DFT results

Calculations on BaSr2AlO (space group P4/mmm) with r2SCAN-L (remark: doubtful: it includes the strain energy of another functional's geometry) yield a Ba3AlO–Sr3AlO mixing energy (Pm-3m endmembers as reference) of 14.99 meV atom⁻¹.